Calculated properties

gaseous Rh(Me-amd)(CO), name: carbonyl(N,N'-dimethylacetamidinato)rhodium; G0W0@ωB97X-D3(BJ)//ωB97X-D3(BJ) (remark: not checked against measurements); binding energy of occupied level 1, counted from the highest, with levels of like energy grouped: 7.2 eV; binding energy of occupied level 2, counted from the highest, with levels of like energy grouped: 8.0 eV; binding energy of occupied level 3, counted from the highest, with levels of like energy grouped: 9.0 eV; binding energy of occupied level 4, counted from the highest, with levels of like energy grouped: 9.0 eV; binding energy of occupied level 5, counted from the highest, with levels of like energy grouped: 10.4 eV; binding energy of occupied level 6, counted from the highest, with levels of like energy grouped: 11.6 eV
gaseous Ti(NH3), name: amminetitanium; G0W0@ωB97X-D3(BJ)//ωB97X-D3(BJ) (remark: not checked against measurements); binding energy of occupied level 1, counted from the highest, with levels of like energy grouped: 5.1 eV; binding energy of occupied level 2, counted from the highest, with levels of like energy grouped: 5.7 eV; binding energy of occupied level 3, counted from the highest, with levels of like energy grouped: 7.2 eV; binding energy of occupied level 4, counted from the highest, with levels of like energy grouped: 13.5 eV; binding energy of occupied level 5, counted from the highest, with levels of like energy grouped: 18.2 eV; binding energy of occupied level 6, counted from the highest, with levels of like energy grouped: 29.2 eV
gaseous SiMe3(vinyl), name: vinyltrimethylsilane; G0W0@ωB97X-D3(BJ)//ωB97X-D3(BJ); binding energy of occupied level 1, counted from the highest, with levels of like energy grouped: 10.0 eV; binding energy of occupied level 2, counted from the highest, with levels of like energy grouped: 10.9 eV; binding energy of occupied level 3, counted from the highest, with levels of like energy grouped: 11.2 eV; binding energy of occupied level 4, counted from the highest, with levels of like energy grouped: 13.6 eV; binding energy of occupied level 5, counted from the highest, with levels of like energy grouped: 13.8 eV; binding energy of occupied level 6, counted from the highest, with levels of like energy grouped: 14.3 eV
gaseous AlH(OEt), name: ethoxohydridoaluminium; G0W0@ωB97X-D3(BJ)//ωB97X-D3(BJ) (remark: not checked against measurements); binding energy of occupied level 1, counted from the highest, with levels of like energy grouped: 8.0 eV; binding energy of occupied level 2, counted from the highest, with levels of like energy grouped: 10.9 eV; binding energy of occupied level 3, counted from the highest, with levels of like energy grouped: 11.3 eV; binding energy of occupied level 4, counted from the highest, with levels of like energy grouped: 12.0 eV; binding energy of occupied level 5, counted from the highest, with levels of like energy grouped: 12.8 eV; binding energy of occupied level 6, counted from the highest, with levels of like energy grouped: 13.5 eV
gaseous HfH2F, name: fluorodihydridohafnium; G0W0@ωB97X-D3(BJ)//ωB97X-D3(BJ) (remark: not checked against measurements; a structure keeps a stray imaginary mode); binding energy of occupied level 1, counted from the highest, with levels of like energy grouped: 7.8 eV; binding energy of occupied level 2, counted from the highest, with levels of like energy grouped: 10.6 eV; binding energy of occupied level 3, counted from the highest, with levels of like energy grouped: 11.8 eV; binding energy of occupied level 4, counted from the highest, with levels of like energy grouped: 15.3 eV; binding energy of occupied level 5, counted from the highest, with levels of like energy grouped: 15.8 eV; binding energy of occupied level 6, counted from the highest, with levels of like energy grouped: 35.5 eV
gaseous Co(allyl)(CO)3, name: (allyl)tricarbonylcobalt; G0W0@ωB97X-D3(BJ)//ωB97X-D3(BJ) (remark: not checked against measurements); binding energy of occupied level 1, counted from the highest, with levels of like energy grouped: 7.6 eV; binding energy of occupied level 2, counted from the highest, with levels of like energy grouped: 8.5 eV; binding energy of occupied level 3, counted from the highest, with levels of like energy grouped: 8.8 eV; binding energy of occupied level 4, counted from the highest, with levels of like energy grouped: 9.3 eV; binding energy of occupied level 5, counted from the highest, with levels of like energy grouped: 9.3 eV; binding energy of occupied level 6, counted from the highest, with levels of like energy grouped: 11.3 eV
gaseous Sb(OEt)3, name: triethoxoantimony; G0W0@ωB97X-D3(BJ)//ωB97X-D3(BJ); binding energy of occupied level 1, counted from the highest, with levels of like energy grouped: 9.7 eV
gaseous PbMe, name: methyllead; G0W0@ωB97X-D3(BJ)//ωB97X-D3(BJ) (remark: not checked against measurements); binding energy of occupied level 1, counted from the highest, with levels of like energy grouped: 6.5 eV; binding energy of occupied level 2, counted from the highest, with levels of like energy grouped: 8.7 eV; binding energy of occupied level 3, counted from the highest, with levels of like energy grouped: 8.9 eV; binding energy of occupied level 4, counted from the highest, with levels of like energy grouped: 13.7 eV; binding energy of occupied level 5, counted from the highest, with levels of like energy grouped: 14.8 eV; binding energy of occupied level 6, counted from the highest, with levels of like energy grouped: 15.6 eV